Calculations on the reaction Hf* + Cl* + CH4(g) → Hf(CH3)* + HCl(g) at a top Hf atom (originally bonded to 4 O and 3 Cl) on m-HfO2(-111) chlorinated to 9.2 Cl per nm² (1.31 nm² surface cell) with rev-vdW-DF2//r2SCAN+rVV10 (remark: not checked against measurements; includes the strain of a crowded layer; may include a rearrangement of the surface) yield a ligand-uptake reaction energy of 1.50 eV.
With rev-vdW-DF2//r2SCAN+rVV10, we obtain for the reaction Al* + PMe3(g) → Al(PMe3)* at the added Al atom (originally bonded to 5 F) on (01-12) face of α-AlF3 after addition of one AlF3 formula unit (1.92 nm² surface cell) (remark: not checked against measurements; a state may be metastable) a ligand-uptake reaction energy of -0.91 eV.
With rev-vdW-DF2//r2SCAN+rVV10, we obtain for the reaction Ga* + NH3(g) → Ga(NH3)* at a top Ga atom (originally bonded to 3 F and 2 O) on fluorinated β-phase Ga2O3(010) with 11.6 F per square nanometre (1.37 nm² surface cell) (remark: not checked against measurements; the surface is metastable, as it has a lower form) a ligand-uptake reaction energy of -1.98 eV.
With rev-vdW-DF2//r2SCAN+rVV10, we obtain for the reaction Zn* + F* + Hacac(g) → Zn(acac)* + HF(g) at a top Zn atom (originally bonded to 5 F) on ZnF2(110) surface (1.65 nm² surface cell) (remark: not checked against measurements) a ligand-uptake reaction energy of -0.25 eV.
With ωB97M-V//r2SCAN+rVV10, we obtain for the reaction Hf(OCH3)3* + CH3OH(g) → Hf(OCH3)4* + H* (on O) at a top Hf atom (originally bonded to 6 O) on bare monoclinic HfO2(-111) (1.31 nm² cell) (remark: not checked against measurements; a state may be metastable) a ligand-uptake reaction energy of -0.76 eV.
With ωB97M-V//r2SCAN+rVV10, we obtain for the reaction AlCl3* + NH3(g) → AlCl3(NH3)* at a top Al atom (originally bonded to 3 O) on bare a-Al2O3 (1.11 nm² surface cell) (remark: not checked against measurements; a state may be metastable; one patch of a glass that a learned potential made) a ligand-uptake reaction energy of -1.24 eV.
With r2SCAN+rVV10, we obtain for the reaction Hf* + THF(g) → Hf(THF)* at a top Hf atom (originally bonded to 6 F) on HfF4(100) surface (1.52 nm² surface cell) (remark: not checked against measurements) a ligand-uptake reaction energy of -1.79 eV.
Calculations on the reaction Zr* + F* + SiCl4(g) → ZrCl* + SiFCl3(g) at a top Zr atom (originally bonded to 6 F) on β-ZrF4(-111) (1.80 nm² cell) with HSE06-D3(BJ)//r2SCAN+rVV10 (remark: not checked against measurements) yield a ligand-uptake reaction energy of -0.24 eV.
With r2SCAN+rVV10, we obtain for the reaction Ti* + F* + Hacac(g) → Ti(acac)* + HF(g) at a top Ti atom (originally bonded to 4 O and 2 F) on fluorinated anatase TiO2(101) (10.3 F nm⁻²) (1.16 nm² surface cell) (remark: not checked against measurements) a ligand-uptake reaction energy of -0.22 eV.
With RPBE//r2SCAN+rVV10, we obtain for the reaction Hf(OCH3)2* + F* + CH3OH(g) → Hf(OCH3)3* + HF(g) at a top Hf atom (originally bonded to 6 F) on HfF4(100) (1.52 nm² cell) (remark: not checked against measurements; a state may be metastable) a ligand-uptake reaction energy of 0.94 eV.
Calculations on the reaction Mg* + CF3COOH(g) → Mg(CF3COO)* + H* (on O) at a top Mg atom (originally bonded to 5 O) on clean MgO(100) slab (1.41 nm² surface cell) with r2SCAN+rVV10 (remark: not checked against measurements) yield a ligand-uptake reaction energy of -2.06 eV.
Calculations on the reaction Cr* + HCOOH(g) → Cr(HCOO)* + H* (on O) at a top Cr atom (originally bonded to 5 O) on clean Cr2O3(01-12) slab (1.32 nm² surface cell) with RPBE//r2SCAN+rVV10 (remark: not checked against measurements) yield a ligand-uptake reaction energy of -1.35 eV.
With HSE06-D3(BJ)//r2SCAN+rVV10, we obtain for the reaction Si* + F* + H2O(g) → Si(OH)* + HF(g) at a top Si atom (originally bonded to 3 O and 1 F) on α-cristobalite SiO2(101) with 4.9 × 10¹⁴ F atoms per cm² (1.63 nm² surface cell) (remark: not checked against measurements) a ligand-uptake reaction energy of 0.31 eV.
Calculations on the reaction HfCl2* + F* + SiCl4(g) → HfCl3* + SiFCl3(g) at a top Hf atom (originally bonded to 6 F) on HfOF2 in the amorphous phase (1.39 nm² surface cell) with ωB97M-V//r2SCAN+rVV10 (remark: not checked against measurements; one site of one small amorphous model) yield a ligand-uptake reaction energy of -0.23 eV.
With RPBE//r2SCAN+rVV10, we obtain for the reaction Ni* + F* + Al(CH3)3(g) → Ni(CH3)* + AlF(CH3)2(g) at a top Ni atom (originally bonded to 5 F) on NiF2(110) surface (1.20 nm² surface cell) (remark: not checked against measurements) a ligand-uptake reaction energy of -0.06 eV.
Calculations on the reaction Zn* + Cl* + HCOOH(g) → Zn(HCOO)* + HCl(g) at a top Zn atom (originally bonded to 4 Cl) on δ-ZnCl2 (100) slab (1.82 nm² surface cell) with RPBE//r2SCAN+rVV10 (remark: not checked against measurements) yield a ligand-uptake reaction energy of 0.44 eV.